Within DFT-r2SCAN, an O atom (bonded to 1 In and 2 Ga; 3.22 Å from the defect) at interstitial H (charge +1; as a hydroxyl; nearest metals Zn at 2.4 Å, In at 2.5 Å, Zn at 2.6 Å, Ga at 3.3 Å and Ga at 3.7 Å) in a-InGaZnO4 at a low density of 4.75 g/cm³ (remark: not checked against measurements; a learned potential made the glass; without the cell's charged background, about 0.2 eV higher per unit of positive charge; with the core hole its sign may differ) is found to have a ΔE_B(O 1s, initial state) with respect to the pristine-film O average of -0.05 eV and an initial-state chemical shift of the O 1s XPS binding energy from the same atom's defect-free value of 0.12 eV.
Within r²SCAN on r²SCAN+rVV10 geometries, the adsorbed product of the step Ti(NMe2)4 → Ti(NMe2)3* + NMe2* on pristine Ru(0001) (adsorbate coverage of 0.99 per nm²) (remark: the product may have lower forms) is found to have an adsorbate-modified work function of 3.17 eV.
Within DFT-HSE06, Zn-Sn co-doped wurtzite AlN with 4.17% Zn and 4.17% Sn on the cation sites (fully relaxed, single Al44Zn2Sn2N48 SQS) (remark: not checked against measurements) is found to have a unit-cell dimension a of 3.126 Å and a c-axis length of 5.010 Å.
The Rh_{Hf} defect in monoclinic HfO2 [P21/c] (under the most favourable growth conditions for the dopant, Δμ_Rh = -0.32 eV and Δμ_Hf = -8.85 eV relative to the elemental phases) was studied in r²SCAN with HSE06 band edges (remark: a lower state may be missing; not checked against measurements), where its defect formation energy at the valence band maximum (q = +3) equals -0.01 eV.
Within r²SCAN+rVV10 on rescaled r²SCAN geometries, diffusion of interstitial I in CuAl2 [I4/mcm] (the diffusing iodine pushes a host aluminum atom off its site and takes its place along the way) (remark: not checked against measurements; the small cell strains the interstitial, raising its energy; the small cell strains the saddle, raising its energy; the whole cell distorts at a saddle, so it may depend much on the cell's size) is found to have a classical energy barrier to three-dimensional migration (no ZPE) of 1.55 eV and an E_m for 3D diffusion (incl. r2SCAN ZPE) of 1.53 eV.
Within rev-vdW-DF2//r²SCAN+rVV10, the reaction NH2(surface) + 1/2 Cl2(g) → Cl(surface) + 1/2 N2(g) + H2(g) on rearranged form of α-cristobalite SiO2(101) with NH2, after replacing 3.7 NH2 per nm² by Cl (cell area 1.63 nm²) (remark: not checked against measurements; the surface is metastable, as it has a lower form) is found to have a ΔE_r averaged over coverage from 0 to this value of -0.28 eV.
Within r²SCAN on HSE06 geometries, interstitial Cd in diamond cubic Si [Fd-3m] (charge +1, spin 1/2, about Td symmetry, nucleus: Cd with 10 Si at 2.53 to 2.80 Å, part of the defect and with the most spin) (remark: this charge is never the stable one; probably depends on the cell's size; the isotropic part lacks core polarization) is found to have an isotropic part of the hyperfine interaction with cadmium-111 of -3333 MHz and an axial hyperfine parameter b of ¹¹¹Cd (defined by A∥ = a + 2b) of 0.00 MHz.
nitrogen substituting for oxygen in amorphous Ga2O3 (averaged over sites, Fermi level at E_C, chemical potentials from ½N2 and ½O2) was studied in HISS (remark: a learned potential made the glass; not checked against measurements, and a related check on crystals missed), where its defect formation energy E^f[X^q] for q = +1 equals 6.96 eV and its defect formation energy E^f[X^q] for q = -1 equals 2.91 eV.
Within rev-vdW-DF2, CF3C(O)CC(O)CF(O)O* → CF3C(O)CCO* + OCFO* on Cu(111) is found to have a C–C distance at the transition state (breaking bond) of 1.93 Å, an imaginary frequency of the transition state (magnitude, rigid slab) of 540 cm^-1, a net Bader charge on the adsorbate in the activated complex of -1.81 e and a ZPE difference between transition state and initial state of -0.05 eV.
β-Si3N4(0001) with 6.0 F and 6.0 NH per nm², after replacing 0.7 N per nm² by 3 F each (1.50 nm² cell) was studied in r²SCAN+rVV10 (remark: a rebuilt layer, which a real surface needn't reach), where its E_vac(modified) − E_vac(unmodified), each relative to the potential deep in the slab equals 0.22 eV.
The pure edge ⟨100⟩ dislocation in Mo [Im-3m] (Burgers vector b = ⟨100⟩, line direction ξ = ⟨011⟩, glide on (011), dipole supercell, d_core–core = 20 Å) was studied in r²SCAN on PBEsol geometries (remark: not checked against measurements), where its E/L (core + elastic) equals 2.600 eV/Å.
One Ne atom in amorphous ZrO2 (at one cell's lowest site, centred 2.28 Å from the nearest atom of the undisturbed glass, closest contact Ne to O 2.48 Å) was studied in PBE0-D3(BJ) on r²SCAN+rVV10 geometries (remark: not checked against measurements; a learned potential made the glass), where its solution energy (relative to the free gas, negative if bound) equals 0.45 eV.
Within CCSD(T)//PBE0-D3(BJ), the gas-phase reaction TaF5(SMe2) → TaF5 + Me2S (remark: not checked against measurements) is found to have a bond dissociation enthalpy at 298 K of 97.6 kJ/mol.